Computed values

| formula | space group | case | method | remark | calculated electronic band gap [eV] | experiment |
|---|---|---|---|---|---|---|
| PdS<sub>2</sub>O<sub>5</sub> | C2/c, #15 | ε<sub>biax</sub> = -1.2% in the (010) plane | PBEsol+DMFT | - | 0.8 | - |
| monoclinic AlNbO<sub>4</sub> | - | uniaxial strain ∥ [010]: +0.75% | DD-PBE0 | - | 6.0 | - |
| TiNi<sub>4</sub>Al<sub>5</sub> | P4/mmm, #123 | ε<sub>biax</sub> = +2% in the (001) plane | TM | - | 0.0 | - |
| Li<sub>2</sub>Ba<sub>2</sub>AsBi | Ama2, #40 | - | HSE06 | - | 1.2 | - |
| ZnHgV<sub>2</sub>O<sub>7</sub> | C2, #5 | C2 configuration, 100% heteroatomic pairs | MVS | - | 2.6 | - |
| Mo<sub>4</sub>WAl | C2/m, #12 | - | HSEsol+SOC | - | 0.0 | - |
| C28H32CdO9 | C2 | at 1.5 GPa | rVV10 | - | 2.7 | - |
| Hf<sub>4</sub>Zr<sub>2</sub>FeAs<sub>2</sub> | Amm2, #38 | uniaxial strain ∥ [010]: -1% | HSE06 | - | 0.0 | - |
| RbTe | P-62m, #189 | P = 2 GPa | GLLB-SC | - | 1.1 | - |
| Pu2Pt2In | P4/mbm | - | r2SCAN | not the ground state | 0.0 | - |
| LaPdSi<sub>2</sub> | Cmcm, #63 | - | HSE06 | - | 0.0 | - |
| Ta6NbWC4N4 | Fmm2 | +2% uniaxial strain along [010], other dimensions held | PBEsol | - | 0.0 | - |
| Cs<sub>4</sub>NaLiB<sub>2</sub>P<sub>4</sub> | Cm, #8 | - | DD-RSH-CAM | - | 3.0 | - |
| ZrSnPtS<sub>6</sub> | P3m1, #156 | - | HSE06+D3 | - | 1.4 | - |
| TiSnS<sub>2</sub>Se<sub>2</sub> | C2/m, #12 | ε<sub>biax</sub> = +0.8% in the (100) plane | r2SCAN+rVV10 | - | 0.0 | - |
| BaAu<sub>2</sub>SnTe<sub>3</sub>Se | P1, #1 | - | HSE06 | - | 0.4 | - |
| Mn<sub>4</sub>CoNi<sub>3</sub> | Fmm2, #42 | - | PBEsol+DMFT | - | 0.0 | - |
| ZrO<sub>2</sub> | P4<sub>2</sub>/nmc, #137 | [001], [110] shear strain component = +0.75% | BLYP | - | 4.1 | unstrained ZrO2 (tetragonal, P42/nmc): band gap 5.8 eV |
| In3AlN3As | Pm | +2.4% biaxial strain in the (100) plane | r2SCAN+rVV10 | - | 0.0 | - |
| IrB | Cmcm, #63 | ε<sub>biax</sub> = +3% in the (010) plane, all other strains zero | HSE06 | - | 0.0 | - |
| Cs<sub>2</sub>BaCd<sub>2</sub>Se<sub>4</sub> | C2/m, #12 | - | B3LYP | - | 2.7 | - |
| Pb<sub>2</sub>ZnNSb | P2<sub>1</sub>/m, #11 | - | HSE06 | - | 0.0 | - |
| CaZn<sub>2</sub>As<sub>2</sub> | P4/nmm, #129 | - | HSE06 | - | 0.0 | - |
| Hf<sub>2</sub>TiN | Cmmm, #65 | - | PBEsol | - | 0.0 | - |